Calculated properties

gaseous TiCl3(NHtBu), name: (tert-butylamido)trichlorotitanium
functional: B2GP-PLYP-D3(BJ)//ωB97X-D3(BJ)
remark: not checked against measurements; the ion is at best metastable
adiabatic ionisation potential (AIP): 8.93 eV

wurtzite MgO, at zero stress
functional: HSE06 on r2SCAN+rVV10 geometries
remark: not checked against measurements; the wurtzite cell's phonons weren't tested
energy relative to the rock-salt phase: 102.7 meV per formula unit

diamond cubic Si (Fd$\bar{3}$m), substitutional Cl, net charge +1 per defect, number density 1 x 10^20/cm^3, scattering by free charge carriers excluded
functional: r2SCAN + T-matrix and Boltzmann transport
remark: this method missed its lab check on dopants that give free carriers; rough, as its electronic state depends on the k-points; rough, as an atom is too loosely held to be harmonic; its structure depends on the supercell's size
mean phonon relaxation rate due to defect scattering at 1 THz: 0.89 ns⁻¹
mean phonon relaxation rate due to defect scattering at 1.5 THz: 9.6 ns⁻¹
mean phonon relaxation rate due to defect scattering at 2 THz: 430 ns⁻¹
mean phonon relaxation rate due to defect scattering at 3 THz: 150 ns⁻¹
mean phonon relaxation rate due to defect scattering at 4 THz: 170 ns⁻¹
mean phonon relaxation rate due to defect scattering at 6 THz: 120 ns⁻¹

Cu (Fm-3m), Ru-O pair (Ru on Cu's site and interstitial O), 108-site supercell
functional: PBEsol on rescaled r2SCAN geometries
remark: not checked against measurements
binding energy E$_b$ in the most energetically favorable arrangement identified (positive values indicate attraction): 0.044 eV

hydroxylated bixbyite In$_2$O$_3$(111) surface bearing 3.4 bridging OH/nm², after 3.4 OH/nm² were substituted by Br, removal of one surface atom as InBr3(g), surface area of 1.78 nm² per cell
functional: r2SCAN+rVV10
remark: not checked against measurements; an upper bound
E$_{rem}$, lowest value among the sites found, any ligands sourced from the surface: 5.94 eV

clean (010) face of orthorhombic NiSi (Pnma, shortest axis b), Cr atom (in C5CrO5; bonded to 5 C, and to Si and Ni of the surface) of reacted Cr(CO)6 (split into C5CrO5 (on Ni and Si) and CO (on Ni)), at a coverage of 0.89/nm²
functional: PBEsol ΔSCF on r2SCAN+rVV10 geometries
remark: its lab check passed, but had no case like this; the thin slab distorts; the surface is metastable, as it has a lower form; its calibration, in a metal, may not carry over; other products may be lower; less sure for a transition metal in a compound
Fermi-referenced Cr 2p3/2 XPS binding energy calibrated to a single measured peak: 574.58 eV

La in place of Hf at the 180° domain wall on (010) in polar orthorhombic (Pca21) HfO2, with the tetragonal pattern kept and the polar layers in register, charge -1, defect at (0, 0, 0) of the non-polar parent's cell, one defect per 53 Å² of wall, wall moving with oxygen staying in its cation tetrahedron
functional: r2SCAN on r2SCAN+rVV10 geometries
remark: not checked against measurements
domain-wall motion barrier without the defect, for the same wall area: 0.282 eV

Zn(C$_2$H$_5$)(acac) adsorbate on Mo(110), acac: acetylacetonate
functional: rev-vdW-DF2
remark: this method missed its lab check on binding energies; some starts fell apart, so it may be short-lived
harmonic free energy of adsorption at 10 Pa and 200 °C: -2.05 eV
harmonic free energy of adsorption at 10 Pa and 300 °C: -1.73 eV
harmonic free energy of adsorption at 10 Pa and 400 °C: -1.41 eV